Simulation summary

We ran ωB97M-V/SMD//B3LYP-D4 on the aqueous cleavage of the Si-O bond of Si(OH)2-O in the ring Si(OH)2O(Si(OH)2O)3 (a cluster model of SiO2) by H3PO4 (1 M etchant, 3 more waters treated explicitly, associative channel) (remark: this method missed its lab check; the change with temperature is unreliable) and found that its largest free energy barrier at 80 °C measured from the reactants or any preceding minimum is 70.3 kJ/mol, its log10 of the Eyring rate constant per bond (s⁻¹) at 80 °C and 1 M etchant is 2.5, its largest free energy barrier at 160 °C measured from the reactants or any preceding minimum is 89.8 kJ/mol and its log10 of the Eyring rate constant per bond (s⁻¹) at 160 °C and 1 M etchant is 2.1.

We ran ωB97M-V/SMD//B3LYP-D4 on the aqueous cleavage of the Zn-O bond of Zn(OH)(H2O)2-OSn(OH)3 (a cluster model of an oxide of In, Ga, Zn or Sn, such as IGZO or ITO) by H2O2 (keeping its O-O bond) (3 further explicit waters, etchant at 1 mol/L, a path on which the metal first binds the new group) (remark: this method missed its lab check; the change with temperature is unreliable; the metal has fewer neighbors than in many solids, so may react far more easily than its film; the metal may hold too few waters; ωB97M-V's barriers on metals are below measured ones; forms with a further bridge, which can be much lower, were left out) and found that its largest free energy barrier at 80 °C measured from the reactants or any preceding minimum is 22.4 kJ/mol and its log10 of the Eyring rate constant per bond (s⁻¹) at 80 °C and 1 M etchant is 9.6.

We ran ωB97M-V/SMD//B3LYP-D4 on the oxidation of the Si–Ge bond in Si(OSiH3)(GeH3)2-GeH3 (a cluster model of native-oxide-covered SiGe) by aqueous peracetic acid (oxidation by a one-step mechanism, 1 mol dm⁻³ etchant, 3 explicit water molecules added) (remark: this method missed its lab check; the change with temperature is unreliable; ωB97M-V's barriers for Ge and SiGe are far above those from measured etch rates) and found that its largest free energy barrier at 80 °C measured from the reactants or any preceding minimum is 109.9 kJ/mol and its log10 of the Eyring rate constant per bond (s⁻¹) at 80 °C and 1 M etchant is -3.4.

We ran ωB97M-V/SMD//B3LYP-D4 on the aqueous cleavage of the Si-O bond of Si(OH)3-OSO2OH (a cluster model of SiO2 in sulfuric acid) by water (extra explicit H2O: 3, medium: pure water, mechanism: associative) (remark: this method missed its lab check; the change with temperature is unreliable) and found that its largest free energy barrier at 80 °C measured from the reactants or any preceding minimum is 38.6 kJ/mol, its log10 of the reaction rate per bond in 1/s from the Eyring equation for pure water at 80 °C is 7.2, its largest free energy barrier at 160 °C measured from the reactants or any preceding minimum is 40.2 kJ/mol and its log10 of the reaction rate per bond in 1/s from the Eyring equation for pure water at 160 °C is 8.1.

When the oxidation of the Si-Sn bond in the SiGeSn cluster model SiF3-SnH3 by aqueous peracetic acid (3 additional explicit water molecules, 1 M etchant, stepwise oxidation) is calculated with ωB97M-V/SMD//B3LYP-D4 (remark: this method missed its lab check; the change with temperature is unreliable), the largest free energy barrier at 80 °C measured from the reactants or any preceding minimum is 52.1 kJ/mol and the log10 of the Eyring rate constant per bond (s⁻¹) at 80 °C and 1 M etchant is 5.2.

When OH⁻-induced Si–Si cleavage of SiH2(OH)-Si(OH)3 in water (cluster model for Si) (1 M etchant, 3 more waters treated explicitly, associative channel) is calculated with ωB97M-V/SMD//B3LYP-D4 (remark: this method missed its lab check; the change with temperature is unreliable), the largest free energy barrier at 80 °C measured from the reactants or any preceding minimum is 45.1 kJ/mol and the log10 of the Eyring rate constant per bond (s⁻¹) at 80 °C and 1 M etchant is 6.2.

When the oxidative attack of H2O2 on the Ga–Sb bond of the GaCl2(H2O)–SbH2 cluster model of GaSb in water (3 additional explicit water molecules, 1 M etchant, stepwise oxidation) is calculated with ωB97M-V/SMD//B3LYP-D4 (remark: this method missed its lab check; the change with temperature is unreliable; B3LYP-D4 and ωB97M-V disagree, so the saddle may be misplaced; probably too high, as this functional overestimates saddles with a long O-O bond; the metal has fewer neighbors than in many solids, so may react far more easily than its film; the metal may hold too few waters; ωB97M-V's barriers on metals are below measured ones), the largest free energy barrier at 80 °C measured from the reactants or any preceding minimum is 121.6 kJ/mol and the log10 of the Eyring rate constant per bond (s⁻¹) at 80 °C and 1 M etchant is -5.1.

When the aqueous cleavage of the Si-C bond of Si(OH)3-CH2SiH3 (a cluster model of SiC or SiCO) by acid hydrolysis with H3O⁺ (no further explicit waters, etchant at 1 mol/L, direct path with no adduct) is calculated with ωB97M-V/SMD//B3LYP-D4 (remark: this method missed its lab check; the change with temperature is unreliable; with so few waters the separated reactants lie too high, so the etchant seems too reactive), the largest free energy barrier at 80 °C measured from the reactants or any preceding minimum is 126.7 kJ/mol, the log10 of the Eyring rate constant per bond (s⁻¹) at 80 °C and 1 M etchant is -5.9, the largest free energy barrier at 160 °C measured from the reactants or any preceding minimum is 136.6 kJ/mol and the log10 of the Eyring rate constant per bond (s⁻¹) at 160 °C and 1 M etchant is -3.5.

When the aqueous cleavage of the Si-Si bond of SiH(SiH3)2-SiH3 (a cluster model of silicon) by water (helped by HF) (3 further explicit waters, etchant at 1 mol/L, direct path with no adduct) is calculated with ωB97M-V/SMD//B3LYP-D4 (remark: this method missed its lab check; the change with temperature is unreliable), the largest free energy barrier at 80 °C measured from the reactants or any preceding minimum is 163.9 kJ/mol and the log10 of the Eyring rate constant per bond (s⁻¹) at 80 °C and 1 M etchant is -11.4.

We ran ωB97M-V/SMD//B3LYP-D4 on the aqueous cleavage of the Ga-O bond of Ga(OH)2(H2O)-OIn(OH)2(H2O) (a cluster model of an oxide of In, Ga, Zn or Sn, such as IGZO or ITO) by H2O2 (keeping its O-O bond) (3 additional explicit water molecules, 1 M etchant, pathway in which the metal first binds the incoming group) (remark: this method missed its lab check; the change with temperature is unreliable; the metal has fewer neighbors than in many solids, so may react far more easily than its film; the metal may hold too few waters; ωB97M-V's barriers on metals are below measured ones; forms with a further bridge, which can be much lower, were left out) and found that its largest free energy barrier at 80 °C measured from the reactants or any preceding minimum is 39.6 kJ/mol and its log10 of the Eyring rate constant per bond (s⁻¹) at 80 °C and 1 M etchant is 7.0.

When the aqueous cleavage of the Si-O bond of Si(OH)-O at a corner of the prism Si6O9, on the edge between its two triangles, whose other corners bear H (a cluster model of SiO2) by acid hydrolysis with H3O⁺ (1 M etchant, 3 more waters treated explicitly, associative channel) is calculated with ωB97M-V/SMD//B3LYP-D4 (remark: this method missed its lab check; the change with temperature is unreliable; probably too high, as the hydronium must stay beside the bond), the largest free energy barrier at 80 °C measured from the reactants or any preceding minimum is 109.4 kJ/mol, the log10 of the Eyring rate constant per bond (s⁻¹) at 80 °C and 1 M etchant is -3.3, the largest free energy barrier at 160 °C measured from the reactants or any preceding minimum is 124.5 kJ/mol and the log10 of the Eyring rate constant per bond (s⁻¹) at 160 °C and 1 M etchant is -2.1.

We ran ωB97M-V/SMD//B3LYP-D4 on the aqueous cleavage of the Ti-N bond of Ti(OH)3-NHTi(OH)3 (a cluster model of the oxidised surface of a nitride of Ti) by NH2OH (by its O) (3 further explicit waters, etchant at 1 mol/L, a path on which the metal first binds the new group) (remark: this method missed its lab check; the change with temperature is unreliable; rough, as its top isn't a saddle; the metal has fewer neighbors than in many solids, so may react far more easily than its film; the metal may hold too few waters; ωB97M-V's barriers on metals are below measured ones; forms with a further bridge, which can be much lower, were left out) and found that its largest free energy barrier at 80 °C measured from the reactants or any preceding minimum is 32.4 kJ/mol and its log10 of the Eyring rate constant per bond (s⁻¹) at 80 °C and 1 M etchant is 8.1.

When the aqueous cleavage of the Si-N bond of Si(OSi(OH)3)(OH)2-NHSiH3 (a cluster model of nitride with silica on it) by OH⁻ (3 further explicit waters, etchant at 1 mol/L, associative path) is calculated with ωB97M-V/SMD//B3LYP-D4 (remark: this method missed its lab check; the change with temperature is unreliable; ωB97M-V's Si-N barriers are far below those from measured etch rates), the largest free energy barrier at 80 °C measured from the reactants or any preceding minimum is 62.0 kJ/mol and the log10 of the Eyring rate constant per bond (s⁻¹) at 80 °C and 1 M etchant is 3.7.

When Si-Br bond cleavage in Si(SiH3)3-Br (cluster model of halogen-etched Si) by aqueous OH⁻ (explicit solvation by 3 extra waters, 1 molar etchant, direct channel, not via an adduct) is calculated with ωB97M-V/SMD//B3LYP-D4 (remark: this method missed its lab check; the change with temperature is unreliable; rough, as its top isn't a saddle), the largest free energy barrier at 80 °C measured from the reactants or any preceding minimum is 48.8 kJ/mol and the log10 of the Eyring rate constant per bond (s⁻¹) at 80 °C and 1 M etchant is 5.7.

We ran ωB97M-V/SMD//B3LYP-D4 on the aqueous cleavage of the Si-N bond of Si(NH2)3-NHSiH3 (a cluster model of silicon nitride) by HCl (3 further explicit waters, etchant at 1 mol/L, its parts already together, associative path) (remark: this method missed its lab check; the change with temperature is unreliable; probably overstates the barrier, as another protonated group would leave first; ωB97M-V's Si-N barriers are far below those from measured etch rates) and found that its largest free energy barrier at 80 °C measured from the reactants or any preceding on- or off-pathway minimum is 135.1 kJ/mol and its lg(k/s⁻¹) per bond from Eyring theory at 80 °C and c(preassociated etchant) = 1 mol/L is -7.1.

When the aqueous cleavage of the B-O bond of B(OH)2-OSi(OH)3 (a cluster model of borosilicate glass) by HF with H3PO4 (reactants plus 3 explicit H2O, preformed etchant complex conc. 1 M, associative mechanism) is calculated with ωB97M-V/SMD//B3LYP-D4 (remark: this method missed its lab check; the change with temperature is unreliable), the largest free energy barrier at 80 °C measured from the reactants or any preceding minimum is 63.0 kJ/mol, the lg(k/s⁻¹) per bond from Eyring theory at 80 °C and c(preassociated etchant) = 1 mol/L is 3.5, the largest free energy barrier at 160 °C measured from the reactants or any preceding minimum is 81.6 kJ/mol and the lg(k/s⁻¹) per bond from Eyring theory at 160 °C and c(preassociated etchant) = 1 mol/L is 3.1.